DFT results

| Compound | Symmetry | System | Functional | Remark | Result |
|---|---|---|---|---|---|
| a-InGaZnO (In:Ga:Zn = 2:1:2) | - | O atom (bonded to 2 In, 1 Ga and 1 Zn at 1.87 to 2.37 Å), defect-free, quenched sample 4 | LAK on r²SCAN geometries | such values missed their lab check; a learned potential made the glass | electric quadrupole coupling constant C_Q of the O-17 nucleus -2.51 MHz |
| SiHN(CH3)2* -> SiN(CH3)2* + H* on IrSi(011) with Si termination, in the b < a < c setting | - | - | rev-vdW-DF2 | this method missed its lab check; the saddle has no imaginary mode on a rigid slab | forward activation barrier from the adsorbed reactant 1.03 eV |
| the gas-phase dissociative ionization e⁻ + WSF3 → WSF2 + F⁺ + 2 e⁻ | - | - | CCSD(T)//ωB97X-D3(BJ) | not checked against measurements; some of this molecule's thresholds have a large triples correction | thermochemical threshold at 0 K 22.09 eV |
| surface-bound HF on aluminum-terminated Al3Ti(110) | - | - | detailed balance with unit sticking on optB88-vdW//rev-vdW-DF2 | the same calculation in rev-vdW-DF2 missed its lab check on binding energies | lg(k_des/s⁻¹) at T = 200 °C 10.7; lg(k_des/s⁻¹) at T = 300 °C 11.1; lg(k_des/s⁻¹) at T = 400 °C 11.3 |
| alpha-Al2O3 | R-3c | Br on O's site, charge +1, no free-carrier scattering, 1e20 defects/cm³, averaged over directions | PBEsol (partly with r²SCAN force constants) + T-matrix and Boltzmann transport | the same calculation in r2SCAN missed its lab check on dopants that give free carriers | κL (300 K, defect mass perturbation only) 30.1 W m-1 K-1 |
| the aqueous cleavage of the Ge-Ge bond of GeHF2-GeH3 (a cluster model of germanium) by HF | - | 3 further explicit waters, etchant at 1 mol/L, associative path | ωB97M-V/C-PCM//B3LYP-D4 | this method missed its lab check; the vibrations don't confirm a saddle; ωB97M-V's barriers for Ge and SiGe are far above those from measured etch rates | ΔG‡ at 25 °C (maximum rise in G from the reactants or any prior minimum) 168.4 kJ/mol; log10 of the pseudo-first-order Eyring rate constant per bond in s⁻¹ at 25 °C and 1 mol/L etchant -16.7 |
| Zr3Si | P4_2/n, tetragonal | - | rev-vdW-DF2 | - | volume per atom 20.4 A^3/atom |
| Gd–Ge co-doped polar o-phase ZrO2 (Pca2_1) with Gd on 6.25% and Ge on 3.12% of cation sites, compensated by vacancies on 1.56% of O sites | - | stress-free, one quasi-random Zr29Gd2GeO63 cell, uniform polarization reversal through the tetragonal structure | DFT (LDA) | the same calculation in r2SCAN+rVV10 missed its lab check; probably an upper bound; real films switch at far lower fields | forward intrinsic coercive field (maximum-slope estimate from the switching path) 11.9 MV/cm; intrinsic coercive field from the maximum slope of the switching path, backward 9.5 MV/cm |
| isolated neutral Pd–Re atom pair | - | lowest electronic state found, relative to the separate atoms | scalar-relativistic PBE0 | not checked against measurements | E_int at R = 0.4 Å 7754.2 eV; E_int at R = 0.45 Å 5360.4 eV; E_int at R = 0.5 Å 3790.9 eV; E_int at R = 0.6 Å 2046.5 eV; E_int at R = 0.7 Å 1170.5 eV; E_int at R = 0.8 Å 680.7 eV |
| amorphous phase of Si2N2O | - | reaction Si-O + HCl → Si-Cl + H-O of one molecule with one Si-O bond, at one 1.63 Å bond picked for a low transition state, with the attacked Si bonded to 3 O and 1 N, and the leaving O to 2 Si at an angle of 122° to the bond | r²SCAN on r²SCAN+rVV10 geometries | not checked against measurements; a learned potential made the glass | energy of the molecular precursor state relative to the gas-phase molecule plus the empty glass 0.31 eV |
| wurtzite Al0.67Sc0.33N carrying Ca on the cation sublattice at 2.08% site occupancy and O on the anion sublattice at 2.08% site occupancy | - | stress-free, one quasi-random Al31Sc16CaN47O cell, uniform polarization reversal through the layered hexagonal structure | HSE06 on r²SCAN+rVV10 geometries | not checked against measurements | polarization switching barrier 84.4 meV per formula unit |
| Fd-3m Ge_(1−x)In_x with x = 1.56% (6.8×10²⁰ substitutional In atoms per cm³) | - | periodic array of neutral dopants, at the undoped r2SCAN lattice, no spin-orbit coupling, conduction band edge taken at L | DFT-r2SCAN | not checked against measurements | ΔEV on doping (host-core aligned) 0.126 eV; Bloch spectral weight of the VB edge 94 %; In share of the VB edge 3.6 %; change in CBM energy due to doping, with the host atom cores as reference 0.056 eV; retained spectral weight at the conduction band minimum (CBM) 95 %; projection of the CBM state onto In 0.6 % |